First-principles data

| formula | space group | system | theory | density of states within about 0.4 eV of the Fermi level [states/eV per atom] |
|---|---|---|---|---|
| Ba2Ag3GaAl4 | C222 | Sr substituting for Ba, 1 in 6 | DFT-PBEsol | 0.547 |